First-principles data

Crystal; Space group; Case; Method; Substitution energy [eV]
MgCd2SSe2; Imm2; As(Se) defect, 1 in 10; SevenNet-l3i5 (machine-learned potential); 1.7